1. Mo₂W (space group Fmmm): GGA-PBE (remark: doubtful: it includes the strain energy of another functional's geometry) energy of formation 0.02 eV per atom
2. AlInSTe₂, ultrathin sheet: PW91 (remark: doubtful) work function 5.43 eV